{"compound": "amorphous indium gallium oxide (In:Ga = 1:1 in atomic ratio) with interstitial hydrogen", "system": "realization no. 7 of the 180-atom cell", "method": "r2SCAN + transition-state theory", "remark": "a learned potential made the glass; not checked against measurements", "proton diffusivity relative to that of the deuteron at 100 °C": 1.7, "proton diffusivity relative to that of the deuteron at 200 °C": 1.7}
{"compound": "interstitial hydrogen in amorphous indium tin zinc oxide (In:Sn:Zn = 4:1:1)", "system": "realization no. 6 of the 150-atom cell", "method": "r2SCAN + transition-state theory", "remark": "a learned potential made the glass; not checked against measurements", "proton diffusivity relative to that of the deuteron at 100 °C": 2.4, "proton diffusivity relative to that of the deuteron at 200 °C": 2.0, "proton diffusivity relative to that of the deuteron at 300 °C": 1.7, "proton diffusivity relative to that of the deuteron at 400 °C": 1.6}